rhombohedral ReSTe in R3m
functional: optB88-vdW
c13: 26.67 GPa
c33: 60.37 GPa
c44: 16.33 GPa

β-InSe
functional: PBE+D3(BJ)
c13: 12.67 GPa
c33: 39.28 GPa
c44: 9.04 GPa
Poisson's ratio νH in the Hill approximation: 0.276

TiTaC2 in P4/mmm
functional: DFT-PBE
c13: 113.2 GPa
c33: 651.2 GPa
c44: 193.1 GPa
Poisson's ratio νH in the Hill approximation: 0.201
speed of sound (longitudinal, polycrystalline): 7.708 km/s
polycrystalline transverse sound velocity: 4.717 km/s

tetragonal Li2Ag2SeTe in P4mm
functional: PBE+D3
c13: 25.78 GPa
c33: 48.48 GPa
c44: 7.45 GPa
Poisson's ratio νH in the Hill approximation: 0.344
speed of sound (longitudinal, polycrystalline): 2.978 km/s
polycrystalline transverse sound velocity: 1.451 km/s

tetragonal NaAgTe in P4/nmm
functional: DFT (LDA)
c13: 28.32 GPa
c33: 54.70 GPa
c44: 10.05 GPa
Poisson's ratio νH in the Hill approximation: 0.338
speed of sound (longitudinal, polycrystalline): 3.070 km/s
polycrystalline transverse sound velocity: 1.519 km/s

hexagonal SnSiC2 in P-6m2
functional: rev-vdW-DF2
c13: 7.65 GPa
c33: 25.91 GPa
c44: 6.06 GPa
Poisson's ratio νH in the Hill approximation: 0.296

rhombohedral ZnSiN2 in R3m
functional: PBE+D4
c13: 90.88 GPa
c33: 368.1 GPa
c44: 74.76 GPa

rhombohedral Mg2PI in R3m
functional: vdW-DF2
c13: 7.18 GPa
c33: 27.95 GPa
c44: 3.16 GPa

trigonal Zn3SeTe2 in P3m1
functional: PBE+D3
c13: 32.89 GPa
c33: 87.74 GPa
c44: 21.68 GPa

tetragonal RuCuTi2 in P4/mmm
functional: DFT-PBEsol
c13: 144.4 GPa
c33: 215.1 GPa
c44: 70.58 GPa
Drude ħω_p (rms average over x, y and z): 4.311 eV
bare in-plane plasma frequency ωp,ab: 4.191 eV
Drude plasma energy ħω_p along the c axis: 4.540 eV

rhombohedral ScGa2AlO6 in R3
functional: DFT-PBEsol
c13: 121.5 GPa
c33: 312.8 GPa
c44: 88.95 GPa
Poisson's ratio νH in the Hill approximation: 0.302
speed of sound (longitudinal, polycrystalline): 8.050 km/s
polycrystalline transverse sound velocity: 4.289 km/s

trigonal CoNiSn2 in P-3m1
functional: DFT-PBE
c13: 82.21 GPa
c33: 179.9 GPa
c44: 80.82 GPa
Poisson's ratio νH in the Hill approximation: 0.307
speed of sound (longitudinal, polycrystalline): 4.632 km/s
polycrystalline transverse sound velocity: 2.447 km/s

NaAuHg in P-6m2
functional: DFT-PBE
c13: 22.60 GPa
c33: 18.46 GPa
c44: 9.25 GPa
Poisson's ratio νH in the Hill approximation: 0.354
speed of sound (longitudinal, polycrystalline): 2.038 km/s
polycrystalline transverse sound velocity: 0.970 km/s

rhombohedral Li3SI in R3
functional: DFT-PBE
c13: 16.36 GPa
c33: 46.09 GPa
c44: 15.39 GPa
Poisson's ratio νH in the Hill approximation: 0.246
speed of sound (longitudinal, polycrystalline): 4.076 km/s
polycrystalline transverse sound velocity: 2.366 km/s

tetragonal Na in I4/mmm
functional: DFT-PBEsol
c13: 7.31 GPa
c33: 9.09 GPa
c44: 6.25 GPa
Poisson's ratio νH in the Hill approximation: 0.341
measured: Na (bcc, Im-3m): Poisson's ratio = 0.342

NiAs-type PtSb in P63/mmc
functional: DFT-PBE
c13: 89.38 GPa
c33: 227.3 GPa
c44: 26.09 GPa
Poisson's ratio νH in the Hill approximation: 0.382
speed of sound (longitudinal, polycrystalline): 3.688 km/s
polycrystalline transverse sound velocity: 1.614 km/s